DFT results

At the r2SCAN level, substitutional platinum on the copper site (site 1 of 3) in Mg2HfCu9 [R-3m] (1 out of 36) shows an average DOS within approximately ±0.4 eV of the Fermi level of 0.470 states/eV per atom.
At the PBEsol level, a (10-10)-oriented surface of NbMo6 [R-3] (3.4 Å thin film) shows a vacuum work function of 4.48 eV.
According to mBEEF, Zr2Ir2FeCo [C2/m] has an average DOS within approximately ±0.4 eV of the Fermi level of 0.743 states/eV per atom, a spin polarization near the Fermi level of -20.77 % and a maximum atom-resolved spin moment of 2.769 μB.
According to vdW-DF3-opt2, a (11-20)-oriented film of Ba2Pt (thickness: approx. 9 Å) has an average DOS within approximately ±0.2 eV of the Fermi level of 0.633 states/eV per atom.
At the SCAN+rVV10 level, substitutional tellurium on the sulfur site (site 1 of 3) in HfSn3S4Se4 [P1] (1 out of 12) (remark: doubtful: it includes the strain energy of another functional's geometry) shows a substitution energy of 1.12 eV.
At the r2SCAN level, a (010)-oriented surface of InAuZrTe3 [P2_1/m] (8.1 Å thin film) shows an electron affinity χ of 4.36 eV.
At the LDA level, the (100) surface of Al5NP3As [Imm2] (3.8 Å film) shows an ionization potential (IP) of 5.37 eV.
According to vdW-DF-cx, a nanosheet of Pt3TeS4Se [R3] (layer count 2) (remark: doubtful) has an ionization potential (IP) of 4.77 eV.